First-principles data

Formula; Method; Remark; Result
Ta3Pt gate on ZrO2; DFT (r2SCAN); a learned potential made the glass; "vacuum WF of the gate electrode with the dielectric removed 4.09 eV; unrelaxed W_sep 3.90 J/m²"
Nb3Al gate on ZrO2; DFT (r2SCAN); a learned potential made the glass; "vacuum WF of the gate electrode with the dielectric removed 3.92 eV; unrelaxed W_sep 2.71 J/m²"
V3W on amorphous ZrO2; DFT (r2SCAN); a learned potential made the glass; "vacuum WF of the gate electrode with the dielectric removed 3.94 eV; unrelaxed W_sep 3.90 J/m²"
IrV on amorphous ZrO2; DFT (r2SCAN); a learned potential made the glass; "vacuum WF of the gate electrode with the dielectric removed 4.14 eV; unrelaxed W_sep 3.28 J/m²"
Tc3Y on amorphous ZrO2; DFT (r2SCAN); a learned potential made the glass; "vacuum WF of the gate electrode with the dielectric removed 3.18 eV; unrelaxed W_sep 3.71 J/m²"
HfMn gate on ZrO2; DFT (r2SCAN); a learned potential made the glass; "vacuum WF of the gate electrode with the dielectric removed 3.61 eV; unrelaxed W_sep 3.88 J/m²"
Ba3Ni gate on ZrO2; DFT (r2SCAN); a learned potential made the glass; vacuum WF of the gate electrode with the dielectric removed 2.34 eV
Pb3Ba gate on Al2O3; DFT (r2SCAN); a learned potential made the glass; "vacuum WF of the gate electrode with the dielectric removed 2.27 eV; unrelaxed W_sep 1.13 J/m²"
Mn gate on ZrO2; DFT (r2SCAN); a learned potential made the glass; "vacuum WF of the gate electrode with the dielectric removed 4.26 eV; unrelaxed W_sep 3.00 J/m²"
Ga gate on HfO2; DFT (r2SCAN); a learned potential made the glass; "vacuum WF of the gate electrode with the dielectric removed 4.23 eV; unrelaxed W_sep 0.761 J/m²"
Ti3Nb on amorphous ZrO2; DFT (r2SCAN); a learned potential made the glass; "vacuum WF of the gate electrode with the dielectric removed 3.66 eV; unrelaxed W_sep 4.56 J/m²"
SbZr on amorphous ZrO2; DFT (r2SCAN); a learned potential made the glass; "vacuum WF of the gate electrode with the dielectric removed 3.58 eV; unrelaxed W_sep 1.72 J/m²"